When Sn4As3 (R-3m) is calculated with r2SCAN+rVV10, the colour parameter L* is 90, the colour parameter a* is -1, the b* is -1 and the chroma C* is 2.
When KBa2LaF8 (potassium barium lanthanum fluoride) (I-4m2, no. 119) is calculated with r2SCAN shifted to the HSE06 gap, the refractive index n (λ → ∞) is 1.49, the electronic contribution to the dielectric constant is 2.23, the index of refraction at 589 nm is 1.50, the long-wavelength birefringence is 0.001, the refractive-index anisotropy at 589 nm is 0.001 and the Abbe coefficient is 91.
We ran r²SCAN on SrCa2SbO6 (P1) and found that its average electron effective mass is 41.00 m_0.
When CsBa2ReO6 (cesium barium rhenium oxide) (R-3, no. 148) is calculated with r²SCAN, the absolute value of the nuclear quadrupole coupling constant of barium is 53.0 MHz, the maximum barium nuclear quadrupole resonance (NQR) frequency is 26.5 MHz, the principal EFG component Vzz at the Re site is -3.38 ×10²¹ V/m², the ηQ(Re) is 0.00, the absolute value of the nuclear quadrupole coupling constant of rhenium is 158 MHz and the maximum rhenium nuclear quadrupole resonance (NQR) frequency is 47.5 MHz.
When intermetallic ScMg3Zr2 (C2/m, no. 12) is calculated with r²SCAN, the E_form is 0.01 eV atom⁻¹.
We ran r²SCAN on intermetallic Ti5RhIr6 (Immm, no. 71) and found that its absorption cross section per unit volume of a small sphere in water from 400 to 700 nm is 7.2 μm²/μm³ and its absorption cross section per unit volume of a small sphere in water from 700 to 1350 nm is 3.0 μm²/μm³.
When intermetallic Sc5Ir4Pd (P4/mmm, no. 123) is calculated with r²SCAN, the spectral width of the indefinite-permittivity range is 0.00 eV and the average interband dielectric loss factor ε″ over the 800–2500 nm band is 51.
When intermetallic Ag6ZnAl5 (C2/m, no. 12) is calculated with r²SCAN, the E_form is -0.01 eV atom⁻¹.
We ran r2SCAN+rVV10 on ThGeTe (I4/mmm, no. 139) and found that its reflection dip wavelength λ_dip is 660 nm and its minimum reflectance of the dip is 32 %.
We ran r²SCAN on Ba3PdAu3 (Imm2) and found that its total DOS at the Fermi energy calculated with SOC is 0.54 per eV per atom.
When RbBrCl (I4/mmm, no. 139) is calculated with r2SCAN+rVV10, the minimum Br–Br interatomic distance is 2.44 Å, the shortest Br–Cl distance is 2.82 Å and the shortest Rb–Cl distance is 3.24 Å.
When HfZrCu (P4/mmm) is calculated with r²SCAN, the real part of the dielectric function at 633 nm is -0.64 and the dielectric loss factor ε″ at 633 nm wavelength is 21.
When intermetallic Sr3Rh3Sn (Cmcm, no. 63) is calculated with r²SCAN, the mean Bader basin volume V_Bader of Sr is 20.2 Å^3, the mean Bader basin volume V_Bader of Rh is 28.6 Å^3 and the mean Bader basin volume V_Bader of Sn is 28.6 Å^3.
When SrB2S4 (Cc) is calculated with r²SCAN, the mean Bader basin volume V_Bader of Sr is 20.4 Å^3, the mean Bader basin volume V_Bader of B is 3.8 Å^3 and the mean Bader basin volume V_Bader of S is 28.3 Å^3.
We ran r²SCAN on TbAgAs2 (terbium silver arsenide) (Pnma, no. 62) and found that its real part of the dielectric function at 633 nm is 12 and its dielectric loss factor ε″ at 633 nm wavelength is 19.
When BaSb2B4O12 (C2/c, no. 15) is calculated with r2SCAN + SOC, the spin-splitting energy ΔE (VB) is 0.00 meV, the spin-splitting parameter α of the valence band is 0.00 eV Å, the magnitude of the conduction-band spin splitting is 0.00 meV and the spin-splitting coefficient αCB is 0.00 eV Å.
We ran r2SCAN+U+rVV10 on MnSb2F8 (C2/m, no. 12) and found that its hole DOS mass mdh is 8.2 m_0, its effective density of states for holes at room temperature is 5.9e+20 cm^-3 and its energy separation to the next valence band of the same spin is 0.15 eV.
When K4P2Se6·4H2O (Cmce, no. 64) is calculated with r2SCAN shifted to the HSE06 gap, the n (E ∥ a, λ = 589 nm) is 2.17, the index of refraction along b at a wavelength of 589 nm is 1.98 and the nc(589 nm) is 2.16.
We ran HSE06 on Cs3Sr2US6 (cesium strontium uranium sulfide) (C2/m, no. 12) and found that its calculated band gap is 2.83 eV.
When TiNbO4 (titanium niobium oxide) (Cmmm, no. 65) is calculated with r2SCAN+U, the elastic shear modulus is 97.8 GPa, the Young's modulus (Y) is 253 GPa, the transverse contraction ratio is 0.29, the D_calc is 5.03 g/cm^3, the bulk modulus B is 203 GPa and the universal elastic anisotropy (AU) is 1.9.
We ran r²SCAN on EuAs2O6 (P-31m, no. 162) and found that its net magnetization is 0.72 T and its spin polarization of the density of states at the Fermi level is 87 %.
We ran r2SCAN+rVV10 on Rb2ScInBr6 (rubidium scandium indium bromide) (R-3, no. 148) and found that its absolute value of the nuclear quadrupole coupling constant of scandium is 1.41 MHz, its maximum scandium nuclear quadrupole resonance (NQR) frequency is 0.302 MHz, its principal EFG component Vzz at the In site is 2.34 ×10²¹ V/m², its ηQ(In) is 0.00, its absolute value of the nuclear quadrupole coupling constant of indium is 43.8 MHz and its maximum indium nuclear quadrupole resonance (NQR) frequency is 7.29 MHz.
When HfZrCu2Ga2 (P-6m2) is calculated with r²SCAN, the absolute value of the nuclear quadrupole coupling constant of zirconium is 37.6 MHz, the maximum zirconium nuclear quadrupole resonance (NQR) frequency is 11.3 MHz, the principal EFG component Vzz at the Cu site is -0.64 ×10²¹ V/m², the ηQ(Cu) is 0.00, the absolute value of the nuclear quadrupole coupling constant of copper is 3.42 MHz and the maximum copper nuclear quadrupole resonance (NQR) frequency is 1.71 MHz.
We ran r2SCAN+rVV10 on Cs2ReIBr5 (I4mm) and found that its Br 4p orbital occupancy per atom is 5.4 and its mean energy of the filled bromine 4p states measured from the valence band edge is -2.10 eV.
When MnGeO4 (Cmmm, no. 65) is calculated with r2SCAN+U shifted to the HSE06 gap, the calculated onset energy in excess of the band gap Eg is 0.96 eV, the direct absorption onset at α = 10 μm⁻¹ is 3.52 eV, the coefficient of direct absorption for 589 nm light is 0.00 per μm and the ideal PCE at 0.5 μm absorber thickness (direct transitions only) is 3.1 %.
We ran r²SCAN on intermetallic Zr2PdZn (P4/mmm, no. 123) and found that its unscreened plasma frequency is 4.11 eV, its rms electron group velocity at EF is 4.31 ×10⁵ m/s, its ρλ is 13.1 ×10⁻¹⁶ Ω m², its minimum plasma frequency is 4.08 eV, its largest principal plasma frequency is 4.16 eV and its resistivity × MFP along the best axis is 12.9 ×10⁻¹⁶ Ω m².
When K2Pt(CN)4 (Pccn) is calculated with r2SCAN shifted to the HSE06 gap, the n (E ∥ a, λ = 589 nm) is 1.79, the index of refraction along b at a wavelength of 589 nm is 1.80 and the nc(589 nm) is 1.75.
When CuZn2Ga (Pmmn) is calculated with r²SCAN, the spectral width of the indefinite-permittivity range is 0.00 eV and the average interband dielectric loss factor ε″ over the 800–2500 nm band is 51.
When β-CsCoO2 is calculated with HSE06, the calculated band gap is 3.00 eV.
We ran r²SCAN on intermetallic Ba2AgZn3 (Cm, no. 8) and found that its resistivity–mean free path product along the worst axis is 19.1 ×10⁻¹⁶ Ω m².
We ran HSE06 on BaGa2Te4 (barium gallium telluride) (P4/nbm, no. 125) and found that its calculated smallest direct gap is 1.15 eV, its calculated SOC-corrected band gap is 0.89 eV and its calculated min. direct gap (incl. SOC) is 0.89 eV.
When In(NO3)3·5H2O (C2/c, no. 15) is calculated with r2SCAN+rVV10, the formation energy relative to the convex hull is 0.0 meV atom⁻¹, the cohesive energy per atom is 3.75 eV atom⁻¹ and the D_calc is 2.50 g/cm^3.